Calculated properties

Within DFT-r2SCAN, gallium antimonate in P21/c, monoclinic is found to have a hole conductivity effective mass (directional harmonic mean) of 1.429 mₑ.

Within DFT (LDA), ScTiCu4GeAl in P4/mmm, tetragonal is found to have a density of states within about 0.2 eV of the Fermi energy of 0.362 states/eV per atom.